| crystal | space group | system | functional | result |
|---|---|---|---|---|
| L12 Pt₃In | - | - | r²SCAN | DOS(EF) 0.774 states/eV per atom; ⟨vF⟩ 4.033 10⁵ m/s |
| Mg₃Al₄ | #12 | +2% equibiaxial strain in (001), other strain components zero | GGA-PBE | DOS(EF) 0.372 states/eV per atom |